Computed values

Task: estimate the PET-MAD-S 1.6 (machine-learned potential) result for the (11-20) face of ordered Ga<sub>0.5</sub>Al<sub>0.5</sub>P (R3m) (5.8 Å thick film).
Answer: surface energy σ 1.0 J/m²